DFT results

Task: estimate the DD-r²SCANH with spin-orbit coupling result for CsSb2S4 (P-1).
Answer: excess of the least direct gap over the band gap by DD-r2SCANH 0.40 eV

Q: What does DD-r²SCANH with spin-orbit coupling give for Ca3Ge2As4 (P21/c)?
A: The excess of the least direct gap over the band gap by DD-r2SCANH is 0.10 eV.